Relaxed structures from a DFT study of these cases:
- an O vacancy with added S near the interface of amorphous HfO2 on amorphous In2O3
- an O vacancy near the interface of amorphous HfO2 on amorphous In2O3

They can include metastable forms and reference structures, such as a clean host or a free molecule. Learned potentials proposed many of the starting structures, and made any amorphous part.

A periodic cell (Hf40In52O157S, charge +2), relaxed in r2SCAN:
250
Lattice="11 0 0 0 11 0 0 0 26.2338" pbc="T T T"
O 10.893 9.488 0.009
Hf 7.736 8.178 0.222
Hf 5.678 5.389 0.349
O 9.548 7.149 0.262
O 5.87 9.446 0.258
O 0.047 4.578 0.358
In 1.875 5.691 0.466
O 3.998 6.395 0.548
In 9.86 0.238 0.625
O 1.089 0.801 0.584
O 7.739 0.89 0.743
O 2.737 3.66 1.006
O 2.833 9.603 1.153
In 5.749 0.291 1.4
In 0.763 2.92 1.416
In 4.395 8.241 1.434
O 3.787 1.217 1.592
O 8.668 9.329 1.705
O 6.616 7.221 1.773
O 9.918 1.994 1.889
In 10.715 8.268 1.867
In 7.923 2.812 2.032
O 1.502 7.155 2.046
O 5.615 4.559 2.147
In 2.13 0.097 2.463
O 6.09 1.962 2.674
In 4.189 3.008 2.679
O 0.912 4.668 2.922
O 0.171 10.157 3.013
O 8.214 4.613 3.18
O 5.624 10.028 3.219
O 1.355 1.889 3.294
O 4.3 7.353 3.411
In 7.524 8.985 3.387
In 6.412 5.932 3.529
In 10.118 5.387 3.675
In 2.357 6.317 3.724
O 10.075 7.522 3.836
In 10.304 1.351 3.902
O 8.254 1.824 4.054
O 3.464 4.403 4.152
In 6.292 0.81 4.538
O 2.595 10.412 4.506
O 4.266 1.841 4.634
In 1.547 3.512 4.641
O 7.197 7.47 4.715
In 4.183 8.947 4.823
O 10.401 3.341 4.882
In 0.628 9.328 4.911
O 7.789 10.303 4.975
O 2.187 7.917 5.223
In 8.16 3.508 5.307
O 6.288 4.886 5.427
O 1.202 5.496 5.514
O 9.096 5.385 5.649
O 10.707 0.345 5.675
In 4.713 3.532 5.795
In 8.856 7.371 6.037
In 3.099 0.717 6.123
O 6.629 2.272 6.182
O 5.006 10.578 6.221
O 1.793 2.462 6.451
O 10.26 8.832 6.528
O 4.585 7.78 6.571
In 8.957 10.554 6.613
In 10.672 4.665 6.85
In 2.502 6.613 6.924
In 5.832 6.116 7.144
O 3.995 5.029 7.172
O 9.564 2.882 7.441
In 0.274 1.449 7.518
O 4.148 2.201 7.495
O 7.264 7.633 7.636
O 1.809 10.809 7.686
In 5.901 1.155 7.792
In 5.607 9.167 7.921
O 9.962 6.374 7.989
O 7.349 10.631 8.006
O 1.371 4.858 8.082
In 2.807 3.476 8.439
O 10.066 10.965 8.433
O 1.612 7.559 8.539
In 0.336 9.178 8.609
O 7.05 4.974 8.709
O 4.57 10.778 9.028
O 4.764 7.394 9.069
In 8.52 3.266 9.217
In 8.367 6.714 9.234
O 1.34 2.106 9.359
O 6.568 2.105 9.587
In 0.523 5.973 9.588
In 2.526 0.297 9.675
O 9.467 8.628 9.711
In 8.574 10.625 9.918
O 9.999 4.488 9.978
O 3.913 4.187 10.075
In 5.863 4.018 10.229
O 6.671 9.717 10.446
S 4.106 7.375 10.546
O 1.307 9.844 10.51
O 9.239 1.742 10.624
In 5.465 0.444 10.849
In 0.125 2.966 10.995
O 1.433 4.623 11.207
O 3.579 1.17 11.306
O 7.897 6.899 11.315
O 0.354 7.134 11.276
O 7.5 4.129 11.422
In 6.192 8.034 11.542
In 9.661 8.216 11.833
In 3.349 5.209 11.858
In 1.905 8.482 12.036
O 8.974 10.227 12.047
O 6.618 0.912 12.442
In 8.083 2.357 12.357
O 0.859 1.736 12.614
O 4.514 3.833 12.944
O 10.067 3.984 12.89
In 3.053 2.292 13.027
In 0.442 5.644 12.956
O 2.364 6.598 13.036
In 8.292 5.308 13.097
In 10.589 0.053 13.165
O 0.19 9.066 13.268
O 5.963 8.853 13.351
O 3.258 9.261 13.421
O 9.658 6.884 13.47
In 7.395 10.312 13.542
O 9.29 1.595 13.912
O 1.679 3.922 14.021
O 7.229 3.446 14.077
O 4.447 6.165 14.385
Hf 0.129 2.737 14.549
O 3.724 1.131 14.589
O 7.073 5.944 14.635
Hf 5.465 4.443 14.82
Hf 4.539 8.222 14.797
O 8.798 9.317 14.836
In 2.317 10.531 14.783
O 0.564 0.645 14.998
O 0.645 6.309 15.046
O 6.993 0.48 15.237
Hf 10.516 8.036 15.205
Hf 2.538 5.643 15.406
Hf 8.003 2.321 15.647
O 9.678 3.739 15.585
O 1.261 8.922 15.65
O 3.64 3.94 15.81
O 6.16 8.435 15.9
O 3.906 9.874 16.062
Hf 4.981 0.735 16.223
O 5.982 2.7 16.277
O 3.316 7.319 16.272
O 9.296 6.663 16.358
O 0.927 2.546 16.506
Hf 7.219 6.911 16.482
O 9.241 0.982 16.568
Hf 8.203 10.213 16.617
O 5.776 5.419 16.712
O 10.186 9.596 17.02
Hf 9.466 4.835 17.271
O 1.897 5.165 17.315
Hf 0.159 0.851 17.395
Hf 2.274 8.627 17.391
O 8.119 3.319 17.488
O 6.282 10.78 17.493
O 3.744 1.282 17.634
Hf 2.61 3.249 17.598
O 7.932 8.467 17.776
O 1.637 10.536 17.808
Hf 6.309 4.065 18.026
O 0.691 7.569 18.102
O 7.715 5.687 18.263
O 4.428 3.584 18.513
O 10.7 4.524 18.735
O 8.492 10.495 18.832
O 1.547 1.78 18.882
Hf 9.985 8.685 18.863
O 10.149 1.601 19.045
Hf 6.601 9.734 19.146
O 3.209 9.118 19.171
Hf 1.268 5.904 19.345
O 5.886 7.886 19.344
Hf 2.98 0.24 19.36
O 2.17 3.975 19.612
O 3.196 6.348 19.576
O 9.078 7.265 19.931
O 4.993 10.76 19.926
Hf 0.288 2.998 20.122
O 6.172 4.522 20.097
Hf 7.18 6.461 20.238
O 10.534 9.982 20.27
Hf 8.976 0.674 20.446
Hf 4.122 3.74 20.5
Hf 4.076 7.757 20.498
O 7.231 1.854 20.599
O 0.529 7.504 20.61
O 3.725 1.772 20.74
O 7.215 10.285 21.073
O 0.326 4.978 21.155
O 1.969 10.816 21.178
O 9.618 2.546 21.339
O 8.471 5.178 21.293
Hf 5.653 0.835 21.545
O 5.514 6.73 21.506
Hf 0.889 9.164 21.733
Hf 7.478 3.543 21.841
Hf 9.933 6.581 21.834
O 1.143 2.533 21.963
O 3.226 4.756 21.982
O 7.831 7.626 22.019
O 2.817 8.133 22.02
O 5.397 2.904 22.158
O 9.334 0.176 22.389
O 10.047 8.574 22.641
O 4.282 10.981 22.733
Hf 2.48 1.1 22.823
Hf 8.079 9.595 22.89
Hf 1.342 4.486 23
O 6.49 4.831 23.209
O 0.693 6.51 23.187
Hf 10.245 1.834 23.292
Hf 6.5 6.846 23.399
O 6.809 0.369 23.531
O 8.22 2.82 23.531
Hf 4.468 4.417 23.611
O 6.191 8.877 23.638
O 0.813 0.646 23.778
O 3.022 2.839 23.824
O 1.2 9.084 23.812
O 9.252 6.319 23.901
O 4.573 6.463 23.93
O 10.77 3.711 23.973
Hf 2.662 7.347 23.966
O 2.518 5.257 24.511
Hf 5.043 10.327 24.527
Hf 10.507 7.905 24.674
O 8.613 9.043 24.814
O 3.131 0.415 24.871
O 3.576 8.912 24.911
O 9.38 1.179 25.042
Hf 7.44 1.788 25.098
In 9.422 4.782 25.333
O 5.004 3.866 25.504
O 6.89 6.593 25.46
O 5.496 1.121 25.607
O 1.34 7.434 25.594
Hf 1.833 10.037 25.608
In 3.548 2.22 25.877
O 7.805 3.671 26.218

A periodic cell (Hf40In52O157S, charge +5, net moment 1 μB), relaxed in r2SCAN:
250
Lattice="11 0 0 0 11 0 0 0 26.2338" pbc="T T T"
O 10.876 9.475 0.037
Hf 5.731 5.336 0.297
O 9.543 7.157 0.317
Hf 7.723 8.105 0.279
O 3.999 6.272 0.425
O 5.779 9.37 0.352
O 10.977 4.526 0.48
In 1.862 5.584 0.476
In 9.794 0.195 0.632
O 1.037 0.819 0.55
O 7.699 0.844 0.75
O 2.732 3.617 0.976
O 2.718 9.695 1.079
In 4.074 8.162 1.222
In 5.695 0.248 1.448
In 0.768 2.835 1.403
O 3.781 1.24 1.641
O 6.66 6.94 1.58
O 8.626 9.297 1.766
O 9.911 1.893 1.941
In 10.822 8.254 1.877
In 7.924 2.712 2.047
O 1.668 7.186 1.972
O 5.633 4.427 2.058
In 2.111 0.123 2.452
O 6.101 1.899 2.725
In 4.224 3.004 2.776
O 1.123 4.685 2.926
O 8.361 4.52 3.072
O 0.269 10.074 3.113
O 1.359 1.889 3.292
In 6.671 5.771 3.281
O 4.27 7.468 3.251
In 7.471 9.183 3.449
O 5.603 10.165 3.396
In 10.243 5.194 3.573
In 2.414 6.353 3.732
O 10.245 7.309 3.721
In 10.315 1.35 3.973
O 8.268 1.858 4.149
O 3.544 4.497 4.258
O 7.362 7.399 4.453
In 4.153 9.028 4.64
O 2.711 10.573 4.589
In 6.318 0.964 4.666
In 1.653 3.496 4.667
O 4.331 2.033 4.795
O 10.486 3.346 4.822
In 0.873 9.56 5.086
O 7.747 10.349 5.118
O 6.391 4.931 5.202
O 2.306 7.93 5.288
In 8.31 3.538 5.416
O 1.286 5.477 5.601
In 9.299 7.404 5.608
O 10.646 0.334 5.75
O 9.253 5.386 5.69
In 4.767 3.779 5.978
O 6.666 2.528 6.244
In 6.277 6.728 6.228
In 3.184 0.895 6.271
O 1.732 2.385 6.415
O 4.896 8.242 6.418
O 10.525 8.812 6.547
O 5.101 0.02 6.568
In 8.954 10.344 6.754
In 10.842 4.665 6.967
In 2.485 6.571 6.999
O 7.805 7.968 7.068
O 4.477 5.632 7.16
O 9.617 2.973 7.488
In 0.271 1.443 7.565
O 1.885 10.764 7.736
In 6.027 1.46 7.848
O 4.16 2.52 7.759
In 5.68 9.431 7.924
O 10.3 6.376 8.109
O 1.72 4.779 8.196
O 7.378 10.727 8.187
O 7.341 5.238 8.502
O 10.111 10.924 8.49
In 0.431 9.135 8.619
O 1.783 7.554 8.696
In 8.466 7.035 8.819
In 5.395 5.804 9.074
In 8.479 3.507 9.243
In 2.912 3.395 9.282
O 6.086 7.781 9.276
O 1.299 1.95 9.449
O 6.774 2.216 9.576
O 4.532 10.354 9.618
In 0.702 5.881 9.688
O 9.541 8.647 9.743
In 2.551 0.161 9.757
In 8.612 10.883 10.012
O 10.17 4.44 10.056
O 4.414 4.537 10.239
O 1.276 9.758 10.629
O 9.215 1.878 10.741
In 5.584 1.102 10.907
O 3.581 1.64 11.014
In 0.163 2.887 11.04
O 8.127 6.725 11.034
In 5.33 8.749 11.046
O 6.761 10.297 11.023
O 1.855 4.333 11.123
O 3.784 7.355 11.124
O 7.439 4.353 11.31
O 0.53 6.855 11.593
S 7.108 5.782 11.656
In 9.857 8.248 11.763
In 3.536 5.408 11.969
In 2.077 8.325 11.992
O 9.119 10.233 12.04
In 8.233 2.72 12.531
O 6.616 1.407 12.649
O 0.977 1.661 12.687
O 10.131 3.7 12.848
In 3.004 2.344 12.962
In 10.642 0.04 13.141
O 4.356 3.872 13.149
O 6.12 8.601 13.103
In 10.939 5.531 13.195
In 7.276 10.456 13.216
O 0.273 9.02 13.303
O 3.389 9.31 13.274
O 9.397 7.044 13.44
O 2.94 6.577 13.689
O 9.287 1.529 13.979
O 1.431 4.069 14.118
O 5.599 6.139 14.224
In 7.48 7.24 14.249
O 7.244 3.608 14.284
O 3.731 1.121 14.514
Hf 0.097 2.605 14.61
Hf 4.406 7.969 14.582
O 8.656 9.218 14.732
In 2.379 10.5 14.705
Hf 5.387 4.21 14.883
O 0.553 0.49 15.025
O 0.335 6.346 15.137
O 6.963 0.339 15.173
Hf 10.555 8.236 15.164
Hf 2.258 5.528 15.462
Hf 7.964 2.219 15.635
O 9.695 3.642 15.621
O 1.405 8.843 15.587
O 6.177 8.184 15.737
O 3.526 3.951 15.834
O 3.961 9.704 15.92
O 8.478 6.429 16.114
Hf 4.964 0.575 16.177
O 3.425 7.102 16.218
O 5.93 2.515 16.311
O 0.961 2.408 16.506
O 9.222 0.874 16.566
Hf 8.165 10.146 16.551
O 5.811 5.196 16.733
O 10.148 9.431 16.897
Hf 9.279 4.817 17.193
Hf 6.735 6.994 17.216
O 1.733 5.066 17.338
Hf 0.155 0.761 17.418
Hf 2.332 8.484 17.351
O 8.089 3.219 17.467
O 6.255 10.607 17.467
O 3.688 1.127 17.573
Hf 2.571 3.159 17.626
O 7.99 8.448 17.813
O 1.538 10.358 17.867
O 0.651 7.503 18
Hf 6.295 3.877 18.116
O 4.397 3.413 18.527
O 7.648 5.525 18.468
O 10.558 4.518 18.672
O 8.48 10.481 18.801
O 1.533 1.699 18.886
Hf 10.01 8.629 18.901
O 10.124 1.556 19.032
O 5.9 7.707 19.047
O 3.319 9.106 19.024
Hf 6.632 9.665 19.178
Hf 2.97 0.164 19.347
Hf 1.163 5.84 19.299
O 3.067 6.433 19.414
O 2.128 3.932 19.584
O 8.949 7.316 19.957
O 5.008 10.637 19.972
Hf 0.219 2.97 20.092
O 6.067 4.436 20.164
O 10.493 9.973 20.28
Hf 7.157 6.351 20.404
Hf 3.962 7.77 20.433
Hf 8.969 0.618 20.45
Hf 4.087 3.603 20.519
O 0.401 7.515 20.497
O 7.193 1.788 20.577
O 3.693 1.652 20.765
O 0.28 4.929 21.106
O 7.249 10.196 21.086
O 1.948 10.728 21.152
O 9.583 2.487 21.345
O 8.499 5.084 21.281
O 5.479 6.949 21.414
Hf 5.666 0.738 21.605
Hf 0.835 9.12 21.738
Hf 7.451 3.467 21.843
O 1.107 2.471 21.914
O 3.222 4.736 21.903
Hf 9.919 6.527 21.862
O 2.728 8.102 21.947
O 7.835 7.495 22.13
O 5.375 2.799 22.195
O 9.322 0.131 22.412
O 10.009 8.522 22.651
O 4.245 10.897 22.744
Hf 2.481 1.065 22.781
Hf 8.087 9.549 22.929
Hf 1.341 4.423 22.95
O 6.404 4.899 22.998
O 0.76 6.482 23.036
Hf 10.23 1.789 23.304
Hf 6.356 6.893 23.423
O 6.777 0.369 23.513
O 8.195 2.842 23.56
Hf 4.428 4.384 23.566
O 6.162 8.905 23.641
O 2.987 2.819 23.749
O 0.815 0.591 23.785
O 4.462 6.453 23.835
O 1.148 9.035 23.826
O 9.399 6.23 23.947
O 10.805 3.648 23.988
Hf 2.561 7.297 23.952
O 2.488 5.191 24.466
Hf 4.99 10.297 24.566
Hf 10.46 7.868 24.721
O 8.582 9.004 24.844
O 3.132 0.455 24.851
O 3.494 8.89 24.944
O 9.342 1.153 25.043
Hf 7.398 1.773 25.112
In 9.436 4.681 25.346
O 5.067 3.797 25.397
O 6.905 6.555 25.351
Hf 1.742 10.151 25.523
O 5.481 1.058 25.641
O 1.246 7.265 25.565
In 3.586 2.231 25.874
O 7.788 3.628 26.228

A periodic cell (Hf40In52O157S, charge +6), relaxed in r2SCAN:
250
Lattice="11 0 0 0 11 0 0 0 26.2338" pbc="T T T"
O 10.883 9.493 0.037
Hf 5.531 5.471 0.282
O 9.511 7.184 0.342
Hf 7.715 8.138 0.272
O 5.783 9.454 0.312
O 1.053 0.852 0.545
O 10.962 4.544 0.466
O 3.841 6.426 0.504
In 9.818 0.222 0.637
In 1.767 5.672 0.636
O 7.717 0.84 0.753
O 2.731 3.68 0.972
O 2.739 9.722 1.091
In 5.699 0.336 1.415
In 0.773 2.87 1.382
In 4.198 8.283 1.357
O 3.776 1.294 1.606
O 6.48 7.149 1.633
O 8.618 9.315 1.759
O 9.919 1.941 1.914
In 10.715 8.343 1.922
In 7.944 2.769 2.014
O 5.594 4.532 2.014
O 1.515 7.287 2.074
In 2.103 0.178 2.432
O 6.106 1.991 2.693
In 4.196 3.075 2.72
O 8.401 4.631 2.913
O 1.102 4.774 2.913
O 0.178 10.218 3.103
In 6.717 5.801 3.229
O 1.369 1.97 3.296
O 5.567 10.204 3.321
O 4.188 7.599 3.375
In 7.398 9.174 3.391
In 10.223 5.294 3.587
In 2.37 6.471 3.781
O 10.11 7.42 3.78
In 10.318 1.416 3.933
O 8.276 1.944 4.133
O 3.536 4.561 4.23
O 7.221 7.437 4.47
In 6.319 0.983 4.606
O 2.612 10.654 4.55
O 4.295 2.054 4.698
In 1.647 3.589 4.667
In 4.125 9.191 4.745
O 10.494 3.424 4.837
O 7.78 10.364 5.032
In 0.768 9.623 5.054
O 6.427 4.915 5.166
O 2.204 8.079 5.316
In 8.322 3.527 5.506
O 1.297 5.588 5.59
O 9.192 5.447 5.659
In 9.13 7.484 5.652
O 10.635 0.455 5.755
In 4.813 3.756 5.858
In 3.158 0.946 6.187
In 6.1 6.709 6.174
O 6.665 2.451 6.252
O 5.077 10.894 6.287
O 1.768 2.568 6.524
O 4.648 8.15 6.523
O 10.398 8.904 6.55
In 8.932 10.498 6.704
In 10.784 4.814 6.93
In 2.512 6.755 6.985
O 7.59 7.909 7.1
O 4.415 5.538 7.156
O 9.598 3.072 7.49
In 0.236 1.536 7.557
O 4.204 2.492 7.558
O 1.834 10.894 7.673
In 5.955 1.341 7.845
In 5.664 9.397 7.87
O 10.16 6.47 8.137
O 7.371 10.681 8.136
O 1.595 4.995 8.157
O 10.07 0.009 8.51
In 0.346 9.234 8.588
In 2.806 3.464 8.707
O 7.3 5.223 8.677
O 1.731 7.685 8.697
In 8.309 7.074 8.892
In 5.314 5.698 9.085
O 4.668 10.925 9.124
O 5.93 7.734 9.241
In 8.479 3.511 9.309
O 1.348 2.113 9.428
O 6.815 2.162 9.54
In 2.609 0.308 9.642
In 0.604 6.012 9.683
O 9.393 8.67 9.802
In 8.531 10.931 10.018
O 4.087 4.441 10.061
O 10.189 4.476 10.086
O 1.302 9.919 10.505
O 9.255 1.905 10.754
In 5.551 1.106 10.879
O 6.635 10.212 11.008
In 0.202 2.931 11.08
O 3.546 1.347 11.238
In 5.642 8.398 11.221
O 3.852 7.267 11.251
O 7.503 6.901 11.375
O 7.644 4.471 11.465
O 1.6 4.683 11.485
O 0.547 7.11 11.483
In 2.146 8.467 11.707
S 6.726 5.616 11.762
In 9.842 8.312 11.817
In 3.579 5.258 11.965
O 9.062 10.267 12.064
O 6.688 1.409 12.557
In 8.3 2.74 12.566
O 0.947 1.645 12.689
O 10.198 3.696 12.929
O 4.476 3.653 13.037
In 0.168 5.498 12.992
In 2.981 2.229 13.056
In 10.618 0.06 13.178
In 7.226 10.503 13.208
O 6.561 5.741 13.282
O 6.115 8.634 13.279
O 3.241 9.079 13.338
O 9.577 6.994 13.411
O 0.304 9.099 13.378
O 9.306 1.514 14.018
O 3.88 6.046 14.048
O 1.591 3.913 14.195
O 7.242 3.47 14.319
In 7.73 7.3 14.254
O 3.752 0.993 14.54
Hf 0.14 2.587 14.663
Hf 4.394 8.006 14.699
In 2.367 10.404 14.74
Hf 5.364 4.041 14.839
O 0.718 6.417 14.828
O 8.743 9.147 14.804
O 0.599 0.471 15.054
O 7.017 0.303 15.177
Hf 10.706 8.194 15.178
Hf 2.41 5.423 15.505
O 6.172 7.697 15.601
Hf 7.999 2.167 15.66
O 9.708 3.593 15.67
O 1.473 8.833 15.778
O 3.608 3.766 15.886
O 4.091 9.666 15.871
Hf 4.976 0.525 16.195
O 8.677 6.384 16.168
O 5.911 2.467 16.277
O 3.378 7.108 16.304
O 9.285 0.868 16.6
O 0.954 2.332 16.58
O 5.911 5.142 16.555
Hf 8.248 10.156 16.578
O 10.226 9.497 16.961
Hf 9.292 4.714 17.246
O 1.735 4.961 17.307
Hf 6.886 6.904 17.259
O 6.277 10.493 17.413
Hf 0.193 0.636 17.463
O 8.056 3.128 17.511
O 3.658 1.037 17.563
Hf 2.3 8.303 17.59
Hf 2.569 3.057 17.654
O 8.03 8.436 17.737
O 0.498 7.358 17.957
Hf 6.263 3.844 18.056
O 1.537 10.206 18.086
O 4.413 3.313 18.548
O 7.643 5.432 18.466
O 10.573 4.413 18.701
O 8.444 10.449 18.816
O 1.579 1.638 18.94
Hf 10.002 8.59 18.92
O 5.965 7.62 19.036
O 10.17 1.466 19.055
O 3.5 9.093 19.088
O 2.902 6.622 19.164
Hf 6.607 9.625 19.176
Hf 1.09 5.759 19.305
Hf 3.01 0.123 19.402
O 2.159 3.923 19.592
O 8.899 7.286 19.932
O 5.092 10.77 19.902
Hf 0.251 2.891 20.118
O 6.048 4.423 20.132
O 10.459 9.924 20.321
Hf 7.129 6.317 20.444
Hf 8.973 0.578 20.462
Hf 4.112 3.55 20.539
O 0.379 7.485 20.487
Hf 3.914 7.67 20.462
O 7.222 1.768 20.599
O 3.669 1.623 20.834
O 0.291 4.895 21.109
O 7.238 10.15 21.089
O 1.958 10.668 21.185
O 9.61 2.449 21.34
O 8.522 5.052 21.264
O 5.46 6.951 21.447
Hf 5.693 0.728 21.62
Hf 7.48 3.44 21.838
Hf 0.815 9.087 21.763
O 1.129 2.441 21.931
O 3.274 4.795 21.851
Hf 9.905 6.502 21.885
O 2.7 8.021 21.954
O 7.833 7.463 22.129
O 5.401 2.787 22.195
O 9.323 0.111 22.424
O 9.994 8.496 22.668
O 4.264 10.855 22.728
Hf 2.511 1.034 22.787
Hf 8.077 9.54 22.929
Hf 1.355 4.413 22.952
O 6.419 4.906 22.954
O 0.728 6.457 23.055
Hf 10.259 1.759 23.305
O 6.794 0.336 23.507
O 8.221 2.823 23.546
Hf 6.406 6.873 23.475
Hf 4.439 4.398 23.552
O 3.012 2.827 23.715
O 6.168 8.877 23.662
O 0.836 0.558 23.789
O 1.138 9.001 23.843
O 10.821 3.634 23.977
O 9.349 6.226 23.962
O 4.518 6.447 23.952
Hf 2.564 7.276 24.008
O 2.516 5.19 24.422
Hf 5.002 10.296 24.573
Hf 10.447 7.861 24.743
O 3.149 0.469 24.846
O 8.573 9.003 24.849
O 3.484 8.913 24.919
O 9.374 1.124 25.031
Hf 7.434 1.756 25.11
In 9.432 4.646 25.322
O 5.029 3.875 25.415
O 6.899 6.538 25.423
Hf 1.759 10.15 25.523
O 5.49 1.115 25.602
O 1.222 7.24 25.58
In 3.577 2.268 25.854
O 7.849 3.548 26.185

A periodic cell (Hf40In52O157S, charge +5, net moment 1 μB), relaxed in r2SCAN:
250
Lattice="11 0 0 0 11 0 0 0 26.2338" pbc="T T T"
O 10.885 9.491 0.032
Hf 5.487 5.502 0.266
O 9.507 7.187 0.34
Hf 7.711 8.141 0.274
O 5.785 9.466 0.292
O 1.055 0.852 0.533
O 10.964 4.544 0.456
O 3.806 6.463 0.508
In 9.821 0.221 0.638
O 7.722 0.832 0.745
In 1.746 5.692 0.698
O 2.728 3.691 0.962
O 2.753 9.733 1.083
In 5.699 0.347 1.404
In 0.774 2.869 1.366
In 4.217 8.3 1.398
O 3.775 1.306 1.594
O 6.433 7.182 1.625
O 8.611 9.313 1.757
O 9.916 1.947 1.9
In 10.703 8.361 1.934
In 7.946 2.792 2.002
O 5.58 4.555 1.99
O 1.513 7.33 2.096
In 2.104 0.185 2.43
O 6.108 2.009 2.668
In 4.194 3.09 2.71
O 8.413 4.697 2.786
O 1.103 4.809 2.899
O 0.166 10.243 3.094
In 6.718 5.808 3.21
O 1.367 1.988 3.278
O 5.555 10.213 3.295
O 4.179 7.619 3.409
In 7.385 9.188 3.393
In 10.207 5.297 3.572
In 2.357 6.505 3.811
O 10.105 7.426 3.777
In 10.308 1.436 3.925
O 8.27 2.006 4.12
O 3.538 4.567 4.216
O 7.213 7.443 4.455
O 2.6 10.676 4.536
In 6.315 1.006 4.59
O 4.303 2.058 4.685
In 1.651 3.607 4.653
O 10.499 3.442 4.816
In 4.118 9.219 4.776
O 7.782 10.41 5.003
O 6.441 4.906 5.146
In 0.755 9.653 5.06
O 2.186 8.114 5.338
In 8.329 3.524 5.562
O 9.195 5.45 5.639
O 1.321 5.605 5.594
In 9.13 7.489 5.648
O 10.615 0.477 5.748
In 4.815 3.761 5.851
In 3.152 0.959 6.184
In 6.089 6.708 6.158
O 6.662 2.44 6.26
O 5.054 10.868 6.263
O 1.76 2.585 6.514
O 4.617 8.13 6.546
O 10.384 8.922 6.549
In 8.912 10.505 6.7
In 10.8 4.834 6.918
In 2.532 6.787 7.006
O 7.583 7.907 7.077
O 4.422 5.523 7.151
O 4.2 2.483 7.545
O 9.597 3.097 7.486
In 0.23 1.546 7.555
O 1.819 10.905 7.666
In 5.948 1.334 7.853
In 5.641 9.391 7.88
O 10.156 6.479 8.124
O 7.353 10.67 8.129
O 1.599 5.016 8.163
O 10.05 0.028 8.508
In 0.329 9.248 8.588
In 2.808 3.473 8.695
O 7.307 5.218 8.704
O 1.734 7.706 8.733
In 8.298 7.086 8.88
In 5.312 5.704 9.084
O 4.657 10.932 9.123
O 5.971 7.733 9.243
In 8.485 3.52 9.323
O 1.342 2.127 9.423
O 6.846 2.129 9.548
In 2.597 0.321 9.642
In 0.587 6.024 9.682
O 9.385 8.669 9.81
In 8.514 10.955 10.018
O 4.108 4.414 10.06
O 10.187 4.49 10.109
O 1.28 9.938 10.518
O 9.267 1.917 10.771
In 5.539 1.122 10.887
O 6.628 10.228 11.019
In 0.213 2.937 11.087
O 3.892 7.232 11.208
In 5.658 8.404 11.221
O 3.535 1.348 11.253
O 7.647 4.483 11.516
O 1.604 4.677 11.498
O 7.44 6.896 11.451
O 0.566 7.115 11.494
In 2.202 8.447 11.606
S 6.693 5.593 11.823
In 9.871 8.331 11.821
In 3.587 5.237 11.957
O 9.054 10.272 12.073
O 6.681 1.425 12.567
In 8.31 2.737 12.574
O 0.944 1.643 12.703
O 10.208 3.698 12.95
In 0.17 5.506 12.987
In 2.98 2.228 13.072
O 4.488 3.644 13.05
In 10.615 0.064 13.179
In 7.216 10.516 13.205
O 6.103 8.646 13.295
O 3.225 9.031 13.314
O 6.54 5.714 13.355
O 9.577 7 13.411
O 0.286 9.108 13.419
O 9.307 1.511 14.031
O 3.865 6.045 14.041
O 1.609 3.894 14.205
In 7.722 7.313 14.236
O 7.257 3.46 14.335
O 3.742 0.964 14.537
Hf 0.146 2.583 14.667
Hf 4.394 7.996 14.691
In 2.348 10.366 14.699
Hf 5.383 4.042 14.838
O 0.709 6.397 14.841
O 8.739 9.13 14.832
O 0.606 0.468 15.069
O 7.018 0.298 15.185
Hf 10.699 8.179 15.186
Hf 2.413 5.414 15.5
O 6.171 7.685 15.608
Hf 8.004 2.155 15.671
O 9.713 3.583 15.682
O 1.469 8.819 15.791
O 3.621 3.764 15.893
O 4.072 9.65 15.862
Hf 4.967 0.509 16.183
O 8.692 6.38 16.18
O 5.914 2.454 16.283
O 3.385 7.095 16.306
O 9.291 0.856 16.604
O 0.958 2.332 16.588
O 5.92 5.136 16.564
Hf 8.247 10.148 16.588
O 10.232 9.498 16.98
Hf 9.297 4.704 17.252
O 1.744 4.954 17.311
Hf 6.907 6.897 17.254
O 6.257 10.446 17.395
Hf 0.206 0.619 17.451
O 8.061 3.116 17.523
O 3.662 1.026 17.56
Hf 2.577 3.051 17.648
Hf 2.317 8.295 17.587
O 8.049 8.427 17.758
O 0.511 7.349 17.963
Hf 6.266 3.834 18.056
O 1.549 10.193 18.094
O 7.649 5.42 18.472
O 4.42 3.296 18.554
O 10.581 4.401 18.702
O 8.414 10.467 18.811
O 1.589 1.628 18.939
Hf 10.015 8.572 18.92
O 10.183 1.448 19.05
O 5.979 7.605 19.041
O 3.518 9.081 19.1
O 2.913 6.607 19.169
Hf 6.596 9.618 19.174
Hf 1.1 5.749 19.303
Hf 3.016 0.116 19.4
O 2.165 3.913 19.591
O 8.921 7.259 19.937
O 5.097 10.787 19.889
Hf 0.259 2.878 20.109
O 6.051 4.417 20.134
O 10.451 9.912 20.318
Hf 7.133 6.309 20.443
Hf 8.974 0.573 20.452
Hf 4.115 3.541 20.539
O 0.394 7.481 20.491
Hf 3.914 7.652 20.475
O 7.224 1.762 20.596
O 3.664 1.616 20.841
O 0.298 4.89 21.105
O 7.23 10.14 21.088
O 1.959 10.656 21.183
O 9.615 2.442 21.328
O 8.526 5.044 21.267
O 5.463 6.938 21.456
Hf 5.696 0.721 21.619
Hf 7.483 3.432 21.832
O 3.284 4.799 21.841
Hf 0.818 9.079 21.769
O 1.13 2.434 21.927
Hf 9.909 6.496 21.881
O 2.702 8.008 21.968
O 7.836 7.461 22.12
O 5.405 2.779 22.194
O 9.322 0.105 22.415
O 9.995 8.492 22.668
O 4.266 10.844 22.72
Hf 2.517 1.027 22.782
Hf 1.357 4.407 22.947
Hf 8.076 9.536 22.923
O 6.425 4.897 22.954
O 0.721 6.447 23.061
Hf 10.261 1.752 23.296
O 6.796 0.321 23.501
O 8.226 2.8 23.53
Hf 4.441 4.396 23.549
Hf 6.428 6.86 23.484
O 3.015 2.823 23.705
O 6.167 8.864 23.656
O 0.839 0.546 23.776
O 1.137 8.987 23.85
O 10.819 3.629 23.968
O 9.333 6.225 23.957
O 4.541 6.439 23.986
Hf 2.566 7.265 24.026
O 2.529 5.183 24.398
Hf 5.004 10.287 24.572
Hf 10.445 7.856 24.747
O 3.151 0.469 24.838
O 8.565 8.995 24.845
O 3.482 8.914 24.908
O 9.383 1.108 25.021
Hf 7.443 1.744 25.104
In 9.433 4.649 25.321
O 5.022 3.881 25.414
O 6.908 6.527 25.434
Hf 1.764 10.15 25.523
O 5.492 1.119 25.587
O 1.214 7.219 25.584
In 3.579 2.272 25.849
O 7.864 3.525 26.158
